Computed values

| Crystal | Symmetry | Case | Method | Remark | Result |
|---|---|---|---|---|---|
| hcp ruthenium | P63/mmc, #194 | substitutional Be dopant | PBEsol | this method missed its lab check | Ω_rel -2.9 Å^3; strain derivative of the formation energy under tensile biaxial strain in the (001) plane 102 meV/%; slope of defect formation energy vs. axial tensile strain, uniaxial stress in the [100] direction 38 meV/% |
| SiO2 on Si0.75Ge0.25(001) strained to Si | - | Si dangling bond (backed by two Si and one Ge, a centre of the Pb family) near the interface, 0.9 Å into the Si0.75Ge0.25 from interface 1, total charge 0, reaction: Si• + H2 → Si-H + H | r²SCAN | one path at one site in one model; the released atom ends up bonded, not free; only H's modes are counted; the same calculation in HSE06 missed its lab check | change in forward barrier height due to zero-point energy, for hydrogen -0.146 eV; zero-point energy of the transition state minus that of the reactant state, with deuterium -0.103 eV; ZPVE correction to the reverse reaction barrier with H -0.214 eV; zero-point energy correction to the reverse barrier for deuterium -0.152 eV; ZPE correction to ΔE_rxn with ordinary hydrogen (protium) 0.068 eV; ZPE correction to the reaction energy (D) 0.048 eV |
| Mo (molybdenum) | Im-3m, #229 | - | PBEsol + non-self-consistent spin-orbit coupling on rescaled r²SCAN geometries | not checked against measurements | area-normalised bulk conductance in the ballistic limit ([100] direction, 300 K) 1.30 ×10¹⁵ S/m² |
| low-density amorphous InGaZnO4 (5.53 g/cm³) | - | O atom (bonded to 2 In and 1 Zn; to 3 In and 1 Zn without the defect; 2.26 Å from the defect) at an O vacancy (charge 0; the missing O was bonded to 3 In and 1 Ga; nearest metals In at 2.2 Å, Ga at 2.2 Å, In at 2.4 Å, In at 2.8 Å and In at 3.0 Å) | LAK on r²SCAN geometries | such values missed their lab check; a learned potential made the glass; the sign means little, as η is near 1 | C_Q(¹⁷O) 4.08 MHz |
| alpha-alumina | - | substitutional F impurity at the O site, charge +1, atom: O with 4 Al at 1.87 to 1.96 Å, 2.6 Å from the defect | r²SCAN ΔSCF | such values missed their lab check | ΔBE(O 1s) vs. defect-free bulk 0.63 eV; initial-state term of ΔEB(O 1s) (defective minus perfect crystal) 0.68 eV; final-state term of the O 1s CLS (referenced to the defect-free bulk) -0.05 eV |
| Cu on free-standing graphene with a quadruple vacancy formed by removing one C and its three nearest neighbours | - | where it lands | r²SCAN+rVV10 | the spin state depends on the k-mesh | Hirshfeld spin moment of Cu 0.00 μ_B; net spin moment 0 μ_B |
| gaseous SnMe3(OCH2CF3)⁻ | - | doublet, anion of: trimethyl(2,2,2-trifluoroethoxo)tin | ωB97X-D3(BJ) | the ion is at best metastable | widest angle at tin between Sn–C and Sn–O bonds 167 ° |
| β-Si3N4(0001) with 6.0 OH and 6.0 NH per nm² | - | Cl atom (bonded to Hf; accepting an H bond from N, accepting an H bond from O; one of 4 alike) of intact adsorbed HfCl4, coverage 0.67 per nm² | r²SCAN ΔSCF on r²SCAN+rVV10 geometries | its lab check passed, but had no case like this; the surface is metastable, as it has a lower form; a bond of the surface opens | Cl 2p3/2 BE (vs. E_vac of the adsorbate-free surface, one-point calibration to experiment) 204.39 eV |